Crystal, Space group, Case, Method, Remark, Result
HfZrO4, Pc, "Al on Zr's site, net spin 2 μB at charge +1 and 1 μB at charge 0", DD-r2SCAN, the same atoms are lower as another defect; the host itself traps this carrier about as well, transition level ε(+/0) measured from the VBM 0.95 eV; transition level ε(+/0) measured down from the CBM 5.39 eV
cubic scandium oxide, "Ia-3, No. 206", Ta_i center, HSE06, "a lower state may be missing; spin-orbit coupling matters here, and is left out; less sure for a partly filled d or f shell; an unsure finite-size correction; the host's gap may be too narrow; this method missed its lab check", transition level ε(5+/4+) measured from the VBM 2.73 eV; transition level ε(5+/4+) measured down from the CBM 2.98 eV
monoclinic hafnium oxide, -, W_i center, G₀W₀@r2SCAN + r2SCAN relaxation energies, "a lower state may be missing; spin-orbit coupling matters here, and is left out; less sure for a partly filled d or f shell; a charge may not be stable; the host's gap may be too narrow; not converged with the cell's size; not checked against measurements", transition level ε(-/2-) measured from the VBM 5.26 eV
CuAu-I ordered InGaAs2, P-4m2, "C on As's site next to C on As's site, an ordered alloy, in its lowest form at each charge", HSE06, the pair may not be bound; not checked against measurements, "transition level ε(2+/2-) measured from the VBM 0.48 eV; pressure dependence of the (+2/-2) level above EV, d(ET − EV)/dP -83 meV/GPa; linear pressure coefficient of E_CBM − ε(+2/-2) 187 meV/GPa"